Simulation summary

Crystal	System	Method	Remark	Residual outward E_trans of escaped HfF4 (est., E_recoil = 8.571 eV) [eV]
initially bare amorphous HfO2, then modified (O replaced by 2 F: 7.5 per nm²)	recoil ejection of HfF from the surface, kick along the outward normal to the group HfF as a whole, which has 6 Hf-F bonds to the surface and whose Hf lies 1.82 Å below the highest atom, 1.19 nm² cell at 0 K	r2SCAN molecular dynamics	not checked against measurements; may be off, as the trajectory didn't conserve energy well; a learned potential made the glass	0.01